Calculated properties

DD-PBE0 on HSE06 geometries gives Pd incorporated on the Al sublattice in wurtzite aluminum nitride in P6<sub>3</sub>mc (charge 0, spin 3/2, about C3v symmetry, nucleus: Pd with 4 N at 2.08 to 2.10 Å, part of the defect and with the most spin) a net spin on the atom (in its Voronoi cell) of 1.422 electrons. ωB97M-V/SMD//B3LYP-D4 predicts that Si–O bond cleavage in Si(OSiH<sub>3</sub>)<sub>3</sub>-OSiH<sub>3</sub> (a cluster model of SiO<sub>2</sub>) by H<sub>3</sub>PO<sub>4</sub> together with H<sub>3</sub>O⁺ in aqueous solution (3 additional explicit water molecules, 1 M preassociated etchant, associative pathway) (remark: this method missed its lab check) has a gas-phase electronic part of the Gibbs energy barrier at 25 °C of -24.1 kJ/mol, a continuum solvation part of the Gibbs energy barrier at 25 °C of 17.4 kJ/mol, a zero-point part of the Gibbs energy barrier at 25 °C of 17.8 kJ/mol, a thermal enthalpy part of the Gibbs energy barrier at 25 °C of -3.5 kJ/mol and an entropic (-TΔS) part of the Gibbs energy barrier at 25 °C of 73.5 kJ/mol. rev-vdW-DF2 gives atomic H adsorbed on Al/Ni-terminated NiAl(110) precovered with 7.5 I per nm² (0.94 nm² cell) a net Bader charge on the adsorbate of -0.42 e, a work function change on adsorption of 0.02 eV and a highest harmonic wavenumber of the adsorbate of 1262 cm-1. DFT (r2SCAN) predicts that an O atom (bonded to 3 In; 3.79 Å from the defect) at interstitial H (charge -1; as H on metal; nearest metals In at 1.8 Å, In at 2.0 Å, In at 2.9 Å, In at 3.1 Å and In at 3.1 Å) in amorphous In<sub>2</sub>O<sub>3</sub> (remark: not checked against measurements; a learned potential made the glass; usually not the lowest form at this charge; includes a lasting rearrangement of the glass; without the cell's charged background, about 0.2 eV higher per unit of positive charge; with the core hole its sign may differ) has an initial-state O 1s binding-energy shift (relative to its element's mean in the defect-free film) of -0.20 eV and an initial-state O 1s binding-energy shift (relative to the same atom without the defect) of -0.23 eV. hybrid DFT (HSE06) gives Fe on Mg's site in MgO in Fm-3m (charge 0, spin 2, about C2h symmetry, nucleus: O with 5 Mg at 2.10 to 2.12 Å and 1 Fe at 2.12 Å, 2.12 Å from the atom with the most spin, mean of 2 alike) a principal ¹⁷O hyperfine value (smallest in size) of -7.76 MHz, a principal ¹⁷O hyperfine value (middle in size) of -8.31 MHz, a principal ¹⁷O hyperfine value (largest in size) of -13.1 MHz and a core-polarization part of the isotropic ¹⁷O hyperfine coupling of 1.67 MHz. hybrid DFT (HSE06) gives N incorporated on the O sublattice next to Y incorporated on the Hf sublattice in baddeleyite-type hafnia (charge -1, spin 1/2, on the O site with 4 Hf at a mean 2.20 Å, about C1 symmetry, nucleus: O with 3 Hf at 2.13 to 2.19 Å and 1 Y at 2.24 Å, 2.73 Å from the atom with the most spin) (remark: this charge is never the stable one) a net p spin on the atom (in its PAW sphere) of 0.018 electrons. r2SCAN+rVV10 gives a single germanium adatom on a bare GaAs(110) surface (remark: not checked against measurements) an adsorption energy from the free atom (negative if bound) of -2.674 eV. DFT (r2SCAN) predicts that P42/nmc tetragonal Hf<sub>0.5</sub>Zr<sub>0.5</sub>O<sub>2</sub>, Be on 3.12% of cation sites, compensating O vacancies on 1.56% of O sites (coherent with the (111) plane of the polar phase at -2% biaxial strain, in its own most stable orientation, one SQS supercell (Zr<sub>16</sub>Hf<sub>15</sub>BeO<sub>63</sub>)) (remark: the same calculation in r2SCAN+rVV10 missed its lab check; the tetragonal cell is distorted, and is tetragonal only on average) has an energy relative to the polar Pca21 film of -3.3 meV per formula unit. HSE06 on r2SCAN geometries gives a Ga atom (with a share of the trapped electrons; neighbours O at 1.88, 1.92 and 2.06 Å; nearest metal Ga at 2.54 Å; 1.38 Å from the defect) at an O vacancy holding one H (charge -1; as H on metal; the missing O was bonded to 3 Ga; nearest metals Ga at 1.4 Å, Ga at 1.5 Å, Ga at 2.6 Å, Ga at 2.8 Å and Ga at 3.4 Å) in amorphous Ga2O3 (remark: such values missed their lab check; a learned potential made the glass; the structure isn't a minimum in HSE06; metals trap two of the electrons) a quadrupole coupling C_Q of ⁷¹Ga of 28.7 MHz and a field-gradient asymmetry η of 0.42. DFT (r2SCAN) predicts that Ni migration by the interstitial mechanism in Ti in P63/mmc (remark: not checked against measurements) has a solution energy at the highest saddle (against bulk Ni) of 1.26 eV. PBEsol ΔSCF on r2SCAN+rVV10 geometries predicts that a C atom (in a molecule with no bond to the surface; bonded to 3 C and Ru; one of 3 alike) of intact adsorbed (2,4-dimethylpentadienyl)(ethylcyclopentadienyl)ruthenium on hydroxylated α-Al<sub>2</sub>O<sub>3</sub>(0001) surface with 15.3 bridging OH groups per nm² (θ = 0.73 nm⁻²) (remark: its lab check passed, but had no case like this) has a core-level C 1s binding energy (from the vacuum level of the adsorbate-free surface, calibrated to one measured line) of 289.51 eV. transition-state theory on PBEsol with r2SCAN+rVV10's prefactor gives a single V adatom on Mo(110) (remark: the same calculation in r2SCAN+rVV10 missed its lab check on barriers; functionals disagree on its spin) a rate per path of hopping in the easiest direction (25 °C) of 360000 s⁻¹, a rate per path of hopping in the easiest direction (100 °C) of 8.9e+06 s⁻¹, a rate per path of hopping in the easiest direction (250 °C) of 3.5e+08 s⁻¹ and a rate per path of hopping in the easiest direction (400 °C) of 2.7e+09 s⁻¹. r2SCAN on HSE06 geometries predicts that Cl incorporated on the O sublattice next to Mg incorporated on the Zr sublattice in monoclinic zirconium dioxide (charge -2, spin 1/2, on the O site with 3 Zr at a mean 2.09 Å, about C1 symmetry, nucleus: Zr with 6 O at 2.12 to 2.29 Å and 1 Cl at 2.48 Å, with the most spin) has a net spin on the atom (in its Voronoi cell) of 0.323 electrons. RPBE + harmonic transition-state theory on rescaled r2SCAN geometries and vibrations gives interstitial F diffusion in cubic WN (tungsten mononitride) in Pm-3m (lowest-energy state has F occupying a N site with that N displaced, F<sub>2</sub> partial pressure 1 bar, assuming dilute solution and no compound) (remark: not checked against measurements; the lowest interstitial has a host atom off its site, which may take a high barrier to reach; in the undisturbed crystal it would dissolve less, bind to vacancies much more strongly and perhaps move faster; a lower path may have been missed; reaching this path from the most stable site may cost more; beyond the dilute limit, so only a formal value) a log10 of the permeability in atoms/(m s) (100 °C) of -35.0 and a log10 of the permeability in atoms/(m s) (400 °C) of -11.3. BEEF-vdW on rev-vdW-DF2 geometries predicts that an ordered monolayer of the sulfonic acid C6H6O3S (R-SO3H → RSO3* + H*, R = phenyl, H* on a surface anion) on clean rutile GeO<sub>2</sub> (110) surface (3.74 × 10¹⁴ molecules/cm², 2 per cell) (remark: not checked against measurements; sensitive to the slab's thickness) has a reaction energy per molecule (from the uncoated surface and the gas, negative if favourable) of -1.64 eV. RPBE on rescaled r2SCAN geometries gives a free-standing 1.12 nm thick (101) film of tetragonal CuAl<sub>2</sub> (copper dialuminide) in I4/mcm (18 atomic planes, both sides ending in Al 0.34 Å above the adjacent Cu plane as cut, ordered H overlayer adsorbed on the upper side at 4.3 atoms nm⁻², current in the [1-1-1] direction at 300 K) (remark: not checked against measurements; for the clean film: partly reconstructed from the ideal cut) a ratio to the clean film's ballistic conductance (along the same crystal direction) of 0.911.